{"formula": "Sr3Pt2Ge4", "sg": "C2/m", "xc": "r2SCAN meta-GGA", "Re(ε) at 633 nm": -0.73, "dielectric loss factor ε″ at 633 nm wavelength": 12}
{"formula": "SrZn₂GaSn", "sg": "I4mm", "xc": "r2SCAN meta-GGA", "formation enthalpy [eV atom⁻¹]": -0.42}
{"formula": "Ba₅Mg₄Au₄", "sg": "I4/m", "xc": "r2SCAN meta-GGA", "unscreened free-carrier plasma energy ħω_p [eV]": 2.91, "lowest principal unscreened plasma frequency [eV]": 2.55, "lowest plasmon energy [eV]": 7.87, "−ε1/ε2 at 633 nm": 0.75, "αs (opaque sample) [%]": 35, "T_lum (film thickness 10 nm) [%]": 37}
{"formula": "Ta₅Si₃B", "sg": "P6₃/mcm", "xc": "r2SCAN meta-GGA", "calculated E_gap [eV]": 0.00}
{"formula": "Y5Ru4Cu", "sg": "P4/mmm", "xc": "r2SCAN meta-GGA", "C_abs/V of a small sphere in water (400–700 nm) [μm²/μm³]": 21, "C_abs/V of a small sphere in water (700–1350 nm) [μm²/μm³]": 7.1}
{"formula": "K₃Mn(AsO₄)₂", "sg": "C2/m", "xc": "r²SCAN+U shifted to the HSE06 gap", "refractive index extrapolated to infinite wavelength": 1.76, "ε∞": 3.08, "refractive index at 589 nm": 1.80, "double refraction at long wavelengths": 0.078, "birefringence (λ = 589 nm)": 0.106, "Abbe number Vd": 23}
{"formula": "C₁₆H₁₃BrN₂O₄S", "sg": "P1̄", "xc": "r²SCAN+rVV10", "mean C Bader volume [Å3]": 9.0, "mean H Bader volume [Å3]": 6.2, "mean O Bader volume [Å3]": 16.0, "mean N Bader volume [Å3]": 14.1, "mean S Bader volume [Å3]": 22.9, "mean Br Bader volume [Å3]": 32.9}
{"formula": "ZrCu₂Zn", "sg": "P6₃/mmc", "xc": "r2SCAN meta-GGA", "Drude plasma frequency [eV]": 4.10, "rms Fermi velocity ⟨v_F²⟩^(1/2) [×10⁵ m/s]": 4.38, "resistivity–mean free path product (ρλ) [×10⁻¹⁶ Ω m²]": 13.3, "minimum unscreened plasma frequency [eV]": 3.38, "largest principal value of ωp [eV]": 4.41, "ρλ along the most favorable axis [×10⁻¹⁶ Ω m²]": 11.5}
{"formula": "Mo₄MnSiB₂", "sg": "I4/mcm", "xc": "r2SCAN meta-GGA", "shear modulus of elasticity [GPa]": 150, "tensile modulus [GPa]": 378, "ν": 0.26, "density ρ [g/cm3]": 8.37, "bulk modulus of elasticity [GPa]": 265, "universal anisotropic index": 0.28}
{"formula": "AgZnAsO₄", "sg": "I4̄", "xc": "r2SCAN meta-GGA", "E_hull [meV per atom]": 19, "E_coh per atom [eV atom⁻¹]": 3.87, "density ρ [g/cm3]": 5.08}
{"formula": "Tl₂URu₃O₁₂", "sg": "P1", "case": "Mössbauer signal from 99Ru nuclei", "xc": "r2SCAN meta-GGA", "mean isomer shift δ with respect to metallic ruthenium [mm/s]": 0.10}
{"formula": "MgZrAgZn", "sg": "F4̄3m", "xc": "r2SCAN meta-GGA", "volume [Å³ per atom]": 18.2}